## Ba2CoNi3P8 (P-4m2, no. 115)
HSE06 results
remark: doubtful: it includes the strain energy of another functional's geometry
E_f: -0.67 eV per atom

## AgCl4 (C2/m)
rev-vdW-DF2 results
E_f: -0.30 eV per atom